Simulation summary

PBEsol run on LiNbRhTl (F-43m) (remark: doubtful) finished: ⟨ε∞⟩ = 27.51, polarization-averaged long-wavelength refractive index = 5.245